- Cu2FeI4 (I-42m): BEEF-vdW largest atomic spin magnetic moment 3.272 Bohr magnetons
- Mn2Fe2PdPt (P2/m): DFT-r2SCAN (remark: not the ground state; doubtful: two programs disagree under PBEsol) largest atomic spin magnetic moment 3.790 Bohr magnetons
- Ba2CrSbO6 (Fm-3m), +1.5% biaxial strain in the (111) plane, other dimensions held: TASK largest atomic spin magnetic moment 2.873 Bohr magnetons
- VInSbF6 (P3), +2% equibiaxial strain in (0001): DFT-HSE06 largest atomic spin magnetic moment 2.695 Bohr magnetons